Computed values

Q: What does HSE06 hybrid DFT give for the titanium germanide TiGe in Imm2, No. 44 (on the lattice of SnGe)?
A: The net magnetic moment μ is 0.75 Bohr magnetons per atom.

Q: What does DFT-LDA give for the strontium ruthenium gallium nitride Sr₂RuGaN in P4/mmm, No. 123?
A: The DOS near EF (about ±0.2 eV) is 0.395 states/eV per atom.